{"compound": "ligand-exchange pathway from SiH2I2 + SiCl(CH3)3 to SiH2ClI + SiI(CH3)3 in the gas phase", "method": "ωB97X-D3(BJ)", "Δ‡S at 298 K and 1 bar (singlet PES, referenced to separated reactants) [J/(mol K)]": -170.7, "ZPE contribution to ΔH‡ relative to the separated reactants on the singlet surface [kJ/mol]": 3.9}
{"compound": "amorphous HfOF2", "system": "reaction Hf* + 4 F* + 4 HCOOH(g) → Hf vacancy + Hf(HCOO)4(g) + 4 HF(g) at a top Hf atom (originally bonded to 6 F), 1.39 nm² cell", "method": "RPBE//r²SCAN+rVV10", "remark": "r2SCAN+rVV10 missed its lab check on which materials etch; one site of one small amorphous model", "overall reaction energy, normalised to the number of atoms removed [eV]": 2.47}
{"compound": "beta-silicon carbide", "system": "Ga_C, q = +1, 2S = 2, no scattering by free electrons or holes", "method": "PBEsol (partly with r²SCAN force constants) + T-matrix and Boltzmann transport", "remark": "the same calculation in r2SCAN missed its lab check on dopants that give free carriers; the defect's scattering is probably a little low; leaves out scattering by the defect's spin or reorientation; may not be converged in the phonon mesh; rough, as its electronic state depends on the k-points; sensitive to a small gap between the defect's levels", "lattice thermal conductivity (LTC) with 1 × 10^17 defects/cm^3 at T = 300 K [W m⁻¹ K⁻¹]": 477, "lattice component of the thermal conductivity at 300 K with 1 × 10¹⁸ defects per cm³ [W m⁻¹ K⁻¹]": 439, "κL at 300 K with 1 × 10¹⁹ defects/cm³ [W m⁻¹ K⁻¹]": 319, "κph (T = 300 K, N_def = 1 × 10²⁰ cm⁻³) [W m⁻¹ K⁻¹]": 154}
{"compound": "beta-gallium oxide", "system": "nearest-neighbor Va_Ga–Hf_Ga pair, charge -2, on the Ga site with 4 O at 1.84 to 1.87 Å, atom: Hf with 6 O at 2.04 to 2.08 Å, part of the defect", "method": "PBEsol ΔSCF on r²SCAN geometries", "remark": "such values missed their lab check, which had only other elements; the frozen core may make Hf's shifts 10 to 20% too large", "Hf 4f binding energy minus that of hafnium substituting for gallium in charge state +1 [eV]": -1.67}
{"compound": "SiH3SiH2(ads) → SiH3(ads) + SiH2(ads) on mixed-terminated (Si/Ti) Ti5Si3(0001)", "method": "harmonic transition-state theory on rev-vdW-DF2", "remark": "this method missed its lab check on barriers; the program warned about an electronic state; an earlier saddle may be higher", "log10 of the forward rate constant in s⁻¹ at 200 °C": 7.2, "log10 of the forward rate constant in s⁻¹ at 300 °C": 8.2, "log10 of the forward rate constant in s⁻¹ at 400 °C": 8.9, "log10 of the reverse reaction rate per site in s⁻¹ at unit coverages and 300 °C": -0.2}
{"compound": "HCOOH adsorbed on Ru(10-15) precovered with 2,3-dimethylbutadiene at 1.2 molecules per nm²", "system": "1.69 nm² cell, dmbd: 2,3-dimethylbutadiene", "method": "r²SCAN+rVV10//rev-vdW-DF2", "remark": "the same calculation in rev-vdW-DF2 missed its lab check on clean surfaces; an adsorbed state may be short-lived", "Ead (negative = bound) [eV]": -1.60}
{"compound": "unmodified tantalum (110)", "system": "ordered monolayer of the alkyne C14H26 (R-C≡CH → RCC* + ½ H2, R = dodecyl), coverage 4.35 molecules nm⁻², 1 per surface cell", "method": "optB88-vdW on rev-vdW-DF2 geometries", "remark": "not checked against measurements", "energy change per molecule on reaction of the gas with the uncoated surface (negative if energy is released) [eV]": -5.09}
{"compound": "amorphous SiO2 with an amorphous Hf0.5Zr0.5O2 overlayer", "system": "O atom (bonded to 1 Si at 1.61 Å and 1 Zr at 1.94 Å with an angle of 136°; 2.8 Å from the defect's centre; 0.4 Å into the amorphous SiO2 from the interface) at an O vacancy (charge 0; 0.3 Å into the amorphous Hf0.5Zr0.5O2 from the interface) in a stack", "method": "hybrid DFT (HSE06)", "remark": "one small model of the interface", "oxygen partial atomic charge (IAO scheme, ground state) [e]": -0.84}
{"compound": "bare monoclinic HfO2(001)", "system": "surface Hf atom (bonded to 4 O and H; 0.9 Å below the adsorbate-free surface's top heavy atom) beside intact adsorbed B2H6, coverage 0.95 per nm²", "method": "r²SCAN ΔSCF on r²SCAN+rVV10 geometries", "remark": "its lab check passed, but had no case like this; the surface is metastable, as it has a lower form; its calibration, in a metal, may not carry over; at best metastable, as a reacted form is lower; a bond of the surface opens; less sure for a transition metal in a compound", "Hf 4f7/2 core-level binding energy (CLBE, from the surface's pre-adsorption vacuum level, aligned to one measured peak) [eV]": 22.46}
{"compound": "monoclinic ZrO2", "space_group": "P21/c", "system": "Mg on Zr's site next to Mg on Zr's site, charge -2, atom: O with 1 O at 1.49 Å, 1 Mg at 2.04 Å and 1 Zr at 2.23 Å, 2.0 Å from the defect", "method": "DFT (r2SCAN)", "QTAIM atomic charge of O in the ground state [e]": -0.73, "change in O Bader charge relative to the perfect crystal [e]": 0.57}
{"compound": "InGaZnO4 (amorphous, surface OH: 6.9 nm⁻²)", "system": "band of the In-O stretch of O bonded to Ga, In and Sn (mixed with the Sn-O stretch of O bonded to Ga, In and Sn; one mode per cell) at the reacting site before the step O-SnMe3* + H2O → O-SnMe2(OH)* + CH4 (earlier: SnMe4 binds at O-H and loses Me as CH4), cell area 1.2 nm²", "method": "DFT (PBEsol)", "remark": "one small patch, and a learned potential made the glass", "average length of the stretching bonds [angstrom]": 2.155}
{"compound": "cyclo[CH2CH2CH2CH2CH2CH2CH2CH] surface species on platinum (111)", "method": "RPBE//rev-vdW-DF2", "remark": "the same calculation in rev-vdW-DF2 missed its lab check", "ΔE_form (ref. CH4(g) and H2(g)) [eV]": 7.66}